{"formula": "Ge5 Si1 Sn6", "sg": "P3m1", "case": "neutral tin-site vacancy (site 6 of 6), 36-atom cell, from the pure elements", "xc": "vdW-DF-C09", "remark": "doubtful: it includes the strain energy of another functional's geometry", "energy of formation [eV]": 0.21}
{"formula": "Cs1 I3 Yb1", "sg": "Pnma", "case": "(100) surface plane, 8.6 Å film", "xc": "DFT-HSE06", "remark": "4f levels left out", "ionization potential (IP) [eV]": 6.79}
{"formula": "As2 Cu4 Y1", "sg": "P42/mnm", "case": "(100) surface plane, 11.0 Å film", "xc": "DFT-r2SCAN", "work function Φ [eV]": 4.63}
{"formula": "Al2 As1 B1 P2", "sg": "I-4m2", "case": "(100) surface plane, 3.6 Å film", "xc": "DFT-PBEsol", "electron affinity [eV]": 3.58}